[RPBE//r2SCAN+rVV10] AlN(10-10) with each surface Al terminated by one F and each surface N by one H, etch step *AlF + *N + HF(g) + HF(g) → *AlF-F + *N-H + HF(g) (HF splitting its H-F bond over AlF and N, with a second HF as the proton's relay), 0.93 nm² cell (remark: not checked against measurements; a higher saddle may lie on the way; the saddle covers only a later part of the step; the saddle covers only part of the step): Ea,rev (from an intermediate) = 1.07 eV
[HSE06-D3(BJ)//r2SCAN+rVV10] stepped (000-1) surface of 4H-SiC (bilayer step height), all other surface sites capped by H, reaction CH3* + H* → CH4(g) (recombinative desorption) at two neighbouring atoms of a step's edge (Si-CH3 and Si-H), 2.62 nm² cell (remark: r2SCAN+rVV10 missed its lab check on barriers; a spin crossing wasn't calculated; a state with two lone dangling bonds may have a lower, spin-polarized form; a structure isn't fully relaxed; its electronic state is in doubt): reverse barrier height with respect to the products in their adsorbed state = 0.83 eV
[rev-vdW-DF2//r2SCAN+rVV10] CoCl2(10-14) surface, ligand transfer Cl* + Zn(C2H5)2 → C2H5* + ZnCl(C2H5), which hands C2H5 to a top Co atom (originally bonded to 5 Cl), 1.49 nm² cell (remark: r2SCAN+rVV10 missed its lab check on barriers; a lower path may exist; a spin crossing wasn't calculated; its electronic state is in doubt): energy barrier of the back reaction from the adsorbed products = 1.13 eV, Ea,overall (largest rise from any state to a later one, incl. desorption) = 1.00 eV
[r2SCAN+rVV10] bare bixbyite In2O3(111), ligand transfer O* + NbCl5 → O-NbCl4* + Cl*, which hands Cl to a top In atom (originally bonded to 5 O), 1.78 nm² cell (remark: not checked against measurements; a higher saddle may lie on the way; other bonds change too): activation barrier in the reverse direction = 1.99 eV
[r2SCAN+rVV10] Si(111):OH (one OH bound to each first-layer Si), etch step (*Si)3Si(OH) + HBr(g) → (*Si)3SiBr + H2O(g) (HBr replacing OH), 1.15 nm² cell (remark: this method missed its lab check on barriers; a higher saddle may lie on the way; the saddle covers only a later part of the step; the saddle covers only part of the step): energy barrier for the back reaction from the adsorbed product complex = 0.45 eV
[r2SCAN] Si dangling bond with two N and one O back bonds near the Si(001)/Si2N2O interface, 3.4 Å into the amorphous Si2N2O from interface 2, total charge 0, reaction: Si-F + H2O → Si-OH + HF (remark: one path at one site in one model; the end differs between HSE06 and r2SCAN; not checked against measurements): energy of the transition state relative to the final state = 0.08 eV, energy of reaction (final minus initial state) = 1.42 eV
[HSE06] Si dangling bond backed by two O and one Si near the SiO2/Si(001) interface (model 2), 0.9 Å into the amorphous SiO2 from interface 1, total charge 0, reaction: Si• + H2O → Si-OH + H (remark: one path at one site in one model; the bonds that change differ from those named; not checked against measurements): energy of the transition state relative to the final state = 0.65 eV
[r2SCAN] Si3≡Si• dangling bond near the HfO2/Si(001) interface, 0.7 Å into the Si from interface 2, the lower (001) face of Si against HfO2, total charge 0, reaction: Si-H → bare Si + H in a nearby bond (remark: one path at one site in one model; the products have a lower arrangement; the same calculation in HSE06 missed its lab check): energy of the transition state relative to the final state = 0.52 eV, energy of reaction (final minus initial state) = 1.30 eV
[r2SCAN] N vacancy near the interface of Si3N4 deposited on the polar faces of GaN, 3.9 Å into the GaN from interface 1, the Ga face, (0001), of GaN against Si3N4, total charge +2, reaction: H in the N vacancy → the vacancy + H on a nearby anion (remark: one path at one site in one model; a higher saddle may be missing; the products have a lower arrangement; not checked against measurements): energy of the transition state relative to the final state = 1.00 eV
[RPBE//r2SCAN+rVV10] otherwise bare Si(001)-2×1 surface with rebonded SB-type steps, reaction CH3* + H* → CH4(g) (recombinative desorption) at the two atoms of the upper terrace's last dimer (Si-CH3 and Ge-H), 4.73 nm² cell (remark: r2SCAN+rVV10 missed its lab check on barriers; a structure isn't fully relaxed; its electronic state is in doubt; the steps were kept buckled, though a level form with spins is lower in some methods): reverse barrier height with respect to the products in their adsorbed state = 1.21 eV
[HSE06] Ga DB backed by three N atoms near the interface of SiO2 with the polar faces of Al0.25Ga0.75N, 0.6 Å into the Al0.25Ga0.75N from interface 1, the metal face, (0001), of Al0.25Ga0.75N against SiO2, total charge +1, reaction: Ga-H + H on an anion → bare Ga + H2 (remark: one path at one site in one model; not checked against measurements): energy of the transition state relative to the final state = 0.11 eV
[HISS] an O vacancy near the interface of amorphous Al2O3 on β-Ga2O3(-201), 3.3 Å into the β-Ga2O3 from interface 1, total charge +1, reaction: H in the O vacancy → the vacancy + H on a nearby anion (remark: one path at one site in one model; the products have a lower arrangement; not checked against measurements): energy of the transition state relative to the final state = 0.61 eV, energy of reaction (final minus initial state) = 2.09 eV
[RPBE//r2SCAN+rVV10] bare (-111) surface of monoclinic HfO2, etch step *HfBr + HBr(g) → *HfBr-Br + H (on 1 O) (HBr splitting its H-Br bond; once the site has reacted with 1 HBr), 1.31 nm² cell (remark: not checked against measurements; the product isn't quite the equation's; the saddle may be that of another motion): reverse activation barrier relative to an intermediate = 0.55 eV
[ωB97M-V//r2SCAN+rVV10] silanol-terminated alpha-cristobalite SiO2 (101) surface, 4.9 OH nm⁻², all single silanols, etch step (*CH2)2(*O)SiF + H(g) → (*CH2)(*O)SiF• + *CH3 (H• breaking the Si-C back bond, from the C side; CH2 in place of two of the site's O neighbours), 1.63 nm² cell (remark: r2SCAN+rVV10 missed its lab check on barriers; semilocal DFT tends to lower or remove radicals' barriers; the product probably lies well above its usual form): activation barrier in the reverse direction = 1.49 eV
[HSE06-D3(BJ)//r2SCAN+rVV10] (110) face of rutile TiO2 without adsorbates, etch step *TiBr + HBr(g) → *TiBr-Br + H (on 1 O) (HBr splitting its H-Br bond; once the site has reacted with 1 HBr), 1.15 nm² cell (remark: not checked against measurements; a barrierless path may exist; a higher saddle may lie on the way; a lower path may exist; other bonds change too; sensitive to the slab's thickness; the product isn't quite the equation's; the saddle covers only a later part of the step; the saddle covers only part of the step): activation barrier in the reverse direction = 0.45 eV
[HSE06-D3(BJ)//r2SCAN+rVV10] β-Si3N4(0001) with 6.0 NH2 and 6.0 NH per nm², reaction N-H* + N-Si(SiCl3)Cl2* → (N)2Si(SiCl3)Cl* + HCl (later ligand exchange; following N-H* + Si2Cl6 → N-Si(SiCl3)Cl2* + HCl; the grafted Si is bonded to one NH of the surface; SiCl3 = trichlorosilyl), 1.50 nm² cell (remark: r2SCAN+rVV10 missed its lab check on barriers; may be largely strain; other bonds change too; the saddle may be that of another motion): reverse barrier height with respect to the products in their adsorbed state = 0.88 eV, Ea,overall incl. desorption (largest energy increase from any state to a later one) = 1.88 eV
[HSE06] V_O near the Si4O5N2/Si(001) interface, 0.3 Å into the amorphous Si4O5N2 from interface 1, total charge 0, reaction: Si-Si + NH3 → Si-NH2 + H-Si (remark: one path at one site in one model; an end point may not be fully relaxed; more than one step, with one saddle converged; not checked against measurements): energy of the transition state relative to the final state = 2.81 eV
[HISS] oxygen vacancy (V_O) close to the interface between amorphous SiO2 and amorphous InGaZnO4, 0.8 Å into the amorphous InGaZnO4 from interface 1, total charge +2, reaction: among the atoms of H in the O vacancy + H on a nearby anion, a step that breaks In-O, Zn-O, Zn-O, O-H and Si-H and forms Ga-O, In-O, Zn-O, O-H and Si-H (remark: one path at one site in one model; a more direct path may be much lower; an end point may not be fully relaxed; may include a change elsewhere in the stack; more than one step, with one saddle converged; not checked against measurements): energy of the transition state relative to the final state = 1.05 eV
[HISS] a Ge dangling bond (backed by two Ge and one Si) near the interface of SiO2 on relaxed Si0.25Ge0.75(001), 0.5 Å into the Si0.25Ge0.75 from interface 2, total charge +1, reaction: Ge-H + H in a bond of the channel → bare Ge + H2 (remark: one path at one site in one model; the same calculation in HSE06 missed its lab check): energy of the transition state relative to the final state = 0.79 eV
[r2SCAN] nitrogen vacancy near the Al2O3/Al0.25Ga0.75N(0001) interface, 4.0 Å into the Al0.25Ga0.75N from interface 1, the Ga face, (0001), of Al0.25Ga0.75N against Al2O3, total charge +2, reaction: H in the N vacancy → the vacancy + H on a nearby anion (remark: one path at one site in one model; the products have a lower arrangement; not checked against measurements): energy of the transition state relative to the final state = 0.69 eV, energy of reaction (final minus initial state) = 1.59 eV
[r2SCAN] a regular O atom near the interface of amorphous HfO2 on amorphous InGaZnO4, 4.1 Å into the amorphous InGaZnO4 from interface 2, total charge +1, reaction: O-H → H on another O, sought towards the channel's middle (remark: one path at one site in one model; the end is hardly a minimum; the products have a lower arrangement; not checked against measurements): energy of the transition state relative to the final state = 0.00 eV, energy of reaction (final minus initial state) = 0.72 eV
[r2SCAN] N vacancy near the interface of Si3N4 deposited on the polar faces of Al0.25Ga0.75N, 1.4 Å into the Al0.25Ga0.75N from interface 1, the metal face, (0001), of Al0.25Ga0.75N against Si3N4, total charge +2, reaction: H in the N vacancy → the vacancy + H on a nearby anion (remark: one path at one site in one model; the products have a lower arrangement; not checked against measurements): energy of the transition state relative to the final state = 1.12 eV, energy of reaction (final minus initial state) = 1.13 eV
[r2SCAN+rVV10] oxygen vacancy (V_O) close to the interface between amorphous Al2O3 and amorphous InGa3Zn2O8, 1.2 Å into the amorphous Al2O3 from interface 1, total charge 0, reaction: the O vacancy + H2 → 2 H on its cations (remark: one path at one site in one model; the products have a lower arrangement; not checked against measurements): energy of the transition state relative to the final state = 0.82 eV, energy of reaction (final minus initial state) = -0.27 eV
[r2SCAN] V_N near the Al0.25Ga0.75N/GaN(0001) interface, with the Al0.25Ga0.75N pseudomorphic, 1.0 Å into the Al0.25Ga0.75N from interface 1, the Ga face, (0001), of GaN against Al0.25Ga0.75N, total charge +2, reaction: H in the N vacancy → the vacancy + H on a nearby anion (remark: one path at one site in one model; the products have a lower arrangement; not checked against measurements): energy of the transition state relative to the final state = 0.75 eV, energy of reaction (final minus initial state) = 1.54 eV
[HISS] regular Al-O bond near the interface of Al2O3 on As-terminated In0.5Ga0.5As(001), 1.0 Å into the amorphous Al2O3 from interface 1, the upper As-terminated (001) face of In0.5Ga0.5As against Al2O3, total charge 0, reaction: Al-O + H2O → Al-OH + H-O (remark: one path at one site in one model; the bonds that change differ from those named; not checked against measurements): energy of the transition state relative to the final state = 2.90 eV
[r2SCAN] silicon dangling bond with two Si neighbors and one O neighbor, near the interface of a HfO2/SiO2 bilayer on Si(001), 0.6 Å into the Si from interface 1, the upper (001) face of Si against SiO2, total charge 0, reaction: Si-H + HCl → Si-Cl + H2 (remark: one path at one site in one model; the products have a lower arrangement; not checked against measurements): energy of the transition state relative to the final state = 1.93 eV, energy of reaction (final minus initial state) = 0.68 eV
[LC-ωPBE] Ge3≡Ge• dangling bond near the GeO2/Ge(001) interface, 1.5 Å into the Ge from interface 2, total charge 0, reaction: Ge• + H2 → Ge-H + H (remark: one path at one site in one model; the released atom ends up bonded, not free; not checked against measurements): energy of the transition state relative to the final state = 0.36 eV
[RPBE] an In dangling bond (backed by two P and one O) near the interface of Al2O3 on In-terminated InP(001), 0.4 Å into the InP from interface 2, the lower cation-terminated (001) face of InP against Al2O3, total charge 0, reaction: In-H → bare In + H in a nearby bond (remark: one path at one site in one model; the bonds that change differ from those named; the products have a lower arrangement; not checked against measurements): energy of the transition state relative to the final state = 0.95 eV, energy of reaction (final minus initial state) = 0.21 eV
[HISS] oxygen vacancy (V_O) close to the interface between amorphous Al2O3 and amorphous InGaZnO4, 1.6 Å into the amorphous InGaZnO4 from interface 2, total charge +2, reaction: H in the O vacancy + H on a nearby anion → the vacancy + H2 (remark: one path at one site in one model; the products have a lower arrangement; not checked against measurements): energy of the transition state relative to the final state = 0.31 eV
[rev-vdW-DF2//r2SCAN+rVV10] GaN(0001), with three Cl for every four top Ga atoms, etch step *GaCl + *N + HF(g) + HF(g) → *GaCl-F + *N-H + HF(g) (HF splitting its H-F bond over GaCl and N, with a second HF as the proton's relay), at a site where one N atom starts bonded to Ga at 1.93, Ga at 1.94, Ga at 1.95, Ga at 1.98 Å, 1.05 nm² cell (remark: not checked against measurements; a higher saddle may lie on the way; other bonds change too; the polar slab has an unscreened field; the product isn't quite the equation's; the saddle covers only a later part of the step; the saddle covers only part of the step): reverse activation barrier relative to an intermediate = 0.72 eV
[HISS] an O vacancy near the interface of amorphous Al2O3 on amorphous InGaZn4O7, 6.7 Å into the amorphous InGaZn4O7 from interface 2, total charge 0, reaction: the O vacancy + H2 → 2 H on its cations (remark: one path at one site in one model; the products have a lower arrangement; not checked against measurements): energy of the transition state relative to the final state = 1.19 eV, energy of reaction (final minus initial state) = -0.29 eV
[LC-ωPBE] germanium dangling bond with two Si back-bonds and one Ge back-bond near the SiO2/Si0.5Ge0.5(001) interface, Si0.5Ge0.5 relaxed, 0.9 Å into the Si0.5Ge0.5 from interface 1, total charge 0, reaction: Ge• + HF → Ge-F + H (remark: one path at one site in one model; the released atom ends up bonded, not free; the products have a lower arrangement; not checked against measurements): energy of the transition state relative to the final state = 1.17 eV, energy of reaction (final minus initial state) = 0.45 eV